Simulation summary

HfMoGe(100) surface (Pnma), 3.5 Å film by vdW-DF2 → work function 3.45 eV
Ti5ZnSb2(100) surface (I4/mcm), 10.4 Å film by r2SCAN+SOC → work function 4.24 eV
InBi3Te4 (I4/mmm), (100) surface, 16.0 Å film by HSE03 → work function 3.90 eV
Ba2IrNiZn6 (R-3m), (11-20) surface, 13.2 Å film by r2SCAN+rVV10 → work function 3.33 eV
NdO2 (C2/m), (010) surface, 6.0 Å film by DFT-r2SCAN → work function 4.03 eV
RhPd4Ni4(110) surface (I4/mmm), 11.2 Å film by DFT-r2SCAN → work function 4.84 eV
Sc2ZrO(10-10) surface (P63/mmc), 8.2 Å film by DFT-PBEsol → work function 3.03 eV
Sn4Bi2P(10-11) surface (R-3m), 11.0 Å film by DFT-HSE06 → work function 4.11 eV
HfNbMnCo (F-43m), (110) surface, 6.5 Å film by optB88-vdW (remark: doubtful) → work function 3.97 eV
RhPt4(10-11) surface (R-3m), 9.5 Å film by r2SCAN+SOC → work function 5.49 eV
MgAg3ZnGa(100) surface (P21/m), 7.4 Å film by r2SCAN+SOC → work function 4.16 eV
ordered Hf0.25Zr0.5Ti0.25N(110) surface (P4mm), 6.7 Å film by DFT-PBEsol → work function 2.36 eV
AuAsTe(010) surface (P-1), 10.7 Å film by DFT-HSE06 → work function 4.26 eV
Nb5Ge(010) surface (Cmmm), 6.8 Å film by vdW-DF3-opt1 → work function 5.07 eV
Ba2Rh(100) surface (P42/mnm), 10.7 Å film by DFT-PBEsol → work function 2.15 eV
Cr3N(11-20) surface (P6322), 4.6 Å film by DFT-r2SCAN → work function 4.02 eV
Y3Ru2In (P4/mmm), (110) surface, 9.7 Å film by DFT-HSE06 → work function 3.53 eV
RhNiCuGa(110) surface (F-43m), 8.2 Å film by DFT-HSE06 (remark: doubtful) → work function 4.89 eV
Ni2CuAl4(11-20) surface (R-3m), 10.1 Å film by DFT-r2SCAN → work function 4.69 eV
Ti3RuPd4 (P4/mmm), (110) surface, 4.5 Å film by DFT-PBEsol → work function 4.43 eV
Fe8Sn(100) surface (I4/mmm), 11.3 Å film by DFT-PBEsol (remark: doubtful) → work function 4.03 eV
Sc5Au4In (P4/mmm), (101) surface, 13.2 Å film by DFT-PBEsol → work function 3.82 eV
CaAg2TeSe4 (Imma), (110) surface, 14.1 Å film by r2SCAN+rVV10 → work function 4.90 eV
rammelsbergite (nickel diarsenide), (100) facet, 4.7 Å film by DFT (LDA) → work function 5.05 eV